Simulation summary

When PtCo4Pd (P2/m) (with the lattice vectors of MnCo4Pd) is calculated with LDA, the near-Fermi-level density of states (DOS, window half-width ≈ 0.2 eV) is 0.896 states/eV per atom, the spin polarization P close to the Fermi level is -56.03 % and the maximum local spin moment is 1.734 μ_B.

We ran r2SCAN+SOC on HfCu3S4 (I-42m) (with the lattice vectors of TiCu3S4) and found that its near-Fermi-level density of states (DOS, window half-width ≈ 0.2 eV) is 1.018 states/eV per atom.

We ran PBEsol on RuSn2 (I4/mcm) ((110) in-plane biaxial strain of +1%) and found that its near-Fermi-level density of states (DOS, window half-width ≈ 0.2 eV) is 0.649 states/eV per atom, its E_strain is 2.943 meV atom⁻¹ and its average of the two in-plane principal stresses (tension taken as positive) is 2.387 GPa.

When CuSi (Immm) (at 10 GPa) is calculated with r2SCAN+rVV10, the near-Fermi-level density of states (DOS, window half-width ≈ 0.2 eV) is 0.226 states/eV per atom.